First-principles data

According to r²SCAN+rVV10, a Si dangling bond (backed by two Si and one O) near the interface of HfO2/SiO2 on Si(001) (0.5 Å into the Si from interface 4, the lower (001) face of Si against SiO2, total charge 0, reaction: Si-H + H′2 → Si-H′ + HH′) (remark: one path at one site in one model; the reactants have a lower arrangement; the same calculation in HSE06 missed its lab check) has an activation barrier in the forward direction of 1.60 eV and a total-energy change from initial to final state of -0.69 eV.

At the harmonic transition-state theory on r²SCAN+rVV10//rev-vdW-DF2 level, the surface reaction NiCl2(ads) + H(ads) → NiCl(ads) + HCl(ads) on Ni/Si-terminated NiSi(111) (remark: the same calculation in rev-vdW-DF2 missed its lab check on barriers; the saddle is only one stage's, and another may be higher; DFT didn't follow the whole path) shows a log10 of the site-normalized backward rate constant in s⁻¹ at unit coverages, 300 °C of 12.6.

At the r²SCAN level, an O atom (neighbours Ga at 1.82 Å (which has 4 O), In at 2.07 Å (4 O), In at 2.20 Å (5 O); 2.48 Å from the defect) at interstitial H (charge -1; as H on metal; nearest metals In at 2.0 Å, In at 2.0 Å, Zn at 2.4 Å, Zn at 2.9 Å and In at 3.1 Å) in low-density non-crystalline InGaZnO4 (mass density 5.53 g/cm³) (remark: such values missed their lab check; a learned potential made the glass; usually not the lowest form at this charge) shows a NQCC C_Q for ¹⁷O of 5.94 MHz and a quadrupolar asymmetry parameter ηQ of 0.14.

At the transition-state theory on optB88-vdW//r²SCAN+rVV10 level, the reaction [C4H7O2]* + HfCp(NMe2)3 → NMe2* + [C4H7O2]Hf(C5H5)(NMe2)2* (HfCp(NMe2)3 = (cyclopentadienyl)tris(dimethylamido)hafnium) at a full inhibitor layer of butanoic acid (bound by nPrCOOH → C4H7O2* + ½ H2; 6.3 per nm²), less one molecule per cell, on clean ruthenium (0001) surface (cell footprint 1.57 nm², gas pressure set to 10 Pa) (remark: not checked against measurements; a structure isn't fully relaxed; a surface atom is drawn up, over an unknown barrier; from a constrained structure, not a true saddle; its electronic state is in doubt; the final products' energy is unknown; with estimated vibrations) shows a lg(r_net / s⁻¹) per site, competing pathways excluded, T = 150 °C of -75.2, a lg(r_net / s⁻¹) per site, competing pathways excluded, T = 250 °C of -62.2 and a lg(r_net / s⁻¹) per site, competing pathways excluded, T = 350 °C of -53.3.

At the r²SCAN+rVV10 level, the etch step (*O)(*Si)(*SiCl)SiCl + Cl2(g) → (*O)(*Si)SiCl2 + *SiCl2 (Cl2 breaking the Si-Si dimer bond; O inserted in one of its back bonds) on (2×1) Si(100) with one chlorine atom chemisorbed on each atom of the surface dimers (supercell cross-section 1.18 nm²) (remark: not checked against measurements) shows an E_ads = E(surface + reactant) − E(surface) − E(reactant) of -0.21 eV.

According to r²SCAN, a Ga atom (neighbours O at 1.84, 1.85, 1.85 and 1.90 Å; nearest metal Ga at 3.03 Å; 4.43 Å from the defect) at an O vacancy (charge +1; the missing O was bonded to 3 Ga; nearest metals Ga at 1.5 Å, Ga at 2.0 Å, Ga at 2.9 Å, Zn at 3.4 Å and Ga at 3.5 Å) in amorphous GaZnO_x (Ga/Zn = 2/1) (remark: not checked against measurements; a learned potential made the glass; this method's Ga and In couplings were 30 to 70% too small in two measured radicals; the isotropic part lacks core polarization; this form is never the stable one in HSE06) has an isotropic average Tr(A)/3 of the ⁶⁹Ga hyperfine tensor of 46.8 MHz, a ⁶⁹Ga hyperfine tensor principal component with the smallest absolute value of 43.2 MHz, an intermediate-magnitude principal value of the ⁶⁹Ga hyperfine tensor of 43.8 MHz and a largest-magnitude ⁶⁹Ga A-tensor principal component of 53.2 MHz.

At the DD-RSH-CAM level, the point defect Ni_Ga in GaAs shows a nearest-neighbor Ni-As distance (charge state 0) of 2.45 Å, a distance of the Ni atom from the lattice site, charge 0 of 0.13 Å, a nearest-neighbor Ni-As distance (charge state -1) of 2.43 Å and a distance of the Ni atom from the lattice site, charge -1 of 0.09 Å.

According to RPBE, the Ni_Ta-V_Ta complex in bcc Ta (lowest-energy state along the hop path) (remark: the same calculation in PBEsol missed its lab check) has a trace of the relaxation volume tensor of -15.7 Å³.

According to LDA, a 4-layer stack of H-MoTe2 in AbA CaC AcA CaC stacking (stacking written from the bottom layer up, anion sites capitalized) (remark: not checked against measurements) has a van der Waals gap between the facing atomic planes of layers 1 and 2 from the bottom of 3.339 Å, a van der Waals gap between the facing atomic planes of layers 2 and 3 from the bottom of 3.292 Å and a van der Waals gap between the facing atomic planes of layers 3 and 4 from the bottom of 3.284 Å.

According to r²SCAN, O at the Σ9 (221)[1-10] symmetric tilt grain boundary in fcc Ir (one solute atom per 0.89 nm²) (remark: this method missed its lab check) has a solute binding energy at the most stable site relative to a substitutional site in bulk Ir, negative if bound of -0.85 eV.

According to rev-vdW-DF2//r²SCAN+rVV10, the removal of one surface atom as H2O(g) on HF-modified α-Al2O3(0001) (10.2 molecules/nm² adsorbed on the bare surface) (1.37 nm^2 surface supercell) (remark: not checked against measurements; a rebuilt layer, which a real surface needn't reach; an upper bound) has an E_rem, lowest value among the sites found, any ligands sourced from the surface of 1.10 eV.

According to r²SCAN+rVV10, CH4 adsorbed on α-cristobalite SiO2(101) with 4.9 Si-CH3 per nm² (coverage 0.61 per nm², intact) has an E_def(surface) of 0.01 eV, an adsorbate preparation energy of 0.00 eV, an E_int between the deformed adsorbate and surface of -0.14 eV, a non-local dispersion part of the adsorption energy of -0.11 eV, a change in zero-point vibrational energy on adsorption of 0.04 eV and a highest-frequency harmonic mode of the adsorbate of 3142 cm-1.

According to ωB97M-V with measured sublimation enthalpies and rev-vdW-DF2's formation energy of the solid, the reaction 11 AlH3(N(CH3)3)(g) + RuF5(g) → RuAl6(s) + 5 AlF(g) + 11 N(CH3)3(g) + 33/2 H2(g) (remark: this method missed its lab check) has a ΔrH(298 K) of -6.25 eV.

According to DD-r²SCAN, the point defect V_Al in AlN (overall spin moment 2 μB when the defect charge is -1, 1 μB when it is -2) (remark: such values missed their lab check) has a vertical luminescence energy for conduction-band electron capture, initial defect charge -1 of 2.85 eV, an E_opt (vertical), electron photoionization to the conduction band from charge -2 of 4.48 eV, an Eem for hole capture at q = -2 (vertical, if radiative) of 2.17 eV and an E_opt (vertical), hole photoionization to the valence band from charge -1 of 3.79 eV.

According to r²SCAN, substitutional Cl on Si sites at the WSi2(110)/TiN(111) interface (tetragonal WSi2, Ti-terminated TiN) (areal solute density 1/0.71 nm⁻², commensurate 4:9 surface cells, θ = 0.2°, ε(TiN) = 1.2%, 0.4%) (remark: not checked against measurements; an idealized interface, with no sites tried inside the TiN; the conductor would break within itself first) has a free-surface segregation energy from a substitutional site in bulk WSi2 (negative if bound), solute on the WSi2 fracture surface of -5.55 eV.

At the r²SCAN level, •Si≡(Ge,O,Si) dangling bond near the interface of the HfO2/SiO2/Si0.75Ge0.25(001) stack with the Si0.75Ge0.25 strained to Si (0.6 Å into the Si0.75Ge0.25 from interface 1, the upper (001) face of Si0.75Ge0.25 against SiO2, total charge 0, reaction: Si• + NH3 → Si-NH2 + H) (remark: one path at one site in one model; the bonds that change differ from those named; the released atom ends up bonded, not free; the products have a lower arrangement; not checked against measurements) shows a barrier height for the reverse reaction of 0.24 eV.